Calculated properties

1. (100)-oriented PdNiGeSi surface (space group #31), 3.4 Å thin film: DFT-PBE density of states within about 0.2 eV of the Fermi level 0.478 states/eV per atom
2. (11-20)-oriented HfMoN2 surface (space group #187), 8.8 Å thin film: DFT-PBE density of states within about 0.2 eV of the Fermi level 0.433 states/eV per atom